Formula	Space group	Method	Result
triclinic C16H28N2O16S2	P-1	r²SCAN+rVV10	me* 6.40 m0
triclinic Cu2PS5	P1	r²SCAN+rVV10 shifted to the HSE06 gap	refractive index (589 nm, 23° from c) 1.07; principal refractive index at 589 nm (27° from b) 1.93; refractive index at 589 nm for light polarized at 62° to a 2.07